Calculated properties

- Sr₅O₄Se (C2/m, #12): PBEsol (remark: doubtful) electron effective mass 0.35 m₀
- PbCuF₄ (C2/m, #12): LDA+U electron effective mass 1.74 m₀
- Na₃SbO₄ (P4̄3n, #218): vdW-DF3-opt2 electron effective mass 0.40 m₀
- hexagonal Be₃N₂, -1.5% isotropic strain within the (0001) plane: optB88-vdW electron effective mass 0.36 m₀